{"compound": "ordered W0.5Mo0.5Te2", "space_group": "Cmm2", "system": "nanosheet, 2 ML", "method": "rVV10", "energy of cleavage [J m-2]": 0.4}